First-principles data

B2 AlPd [Pm-3m], +1.6% uniaxial strain along [110]
functional: PET-OMAD-S (machine-learned potential)
remark: without LO-TO splitting
highest zone-center phonon frequency: 244 cm⁻¹

TiNbAl6 [Cmmm], -1% uniaxial strain along [100]
functional: PBE
remark: without LO-TO splitting
highest zone-center phonon frequency: 388 cm⁻¹

Zn6SSe5 [P3m1]
functional: PET-MAD-S 1.6 (machine-learned potential)
remark: without LO-TO splitting
highest zone-center phonon frequency: 315 cm⁻¹

Fe₃Mn₃Ge₂ [R-3m]
functional: SevenNet-l3i5 (machine-learned potential)
remark: without LO-TO splitting
highest zone-center phonon frequency: 271 cm⁻¹